Computed values

We ran DFT (r2SCAN) on Ti$_{2}$GeO$_{6}$ (Ibam, No. 72) and found that its m*$_{h}$,∥c is 4.2 m₀, its b-axis hole effective mass is 4.3 m₀ and its hole effective mass along the a axis is 17 m₀.